Simulation summary

We ran HSE06 hybrid DFT on O interstitial near the polar-face interfaces of SiO2 on 4H-SiC, model 3 (4H-SiC (0001) Si-face/SiO2, interface 1, 5.6 Å into the 4H-SiC, charge +2 bonded to 1 C and 2 Si, charge -2 bonded to 4 Si) (remark: one site in one model; its depth differs with its charge; this method missed its lab check) and found that its isotropic C-13 hyperfine coupling of the atom with the most spin at charge state +1 is 81.8 MHz.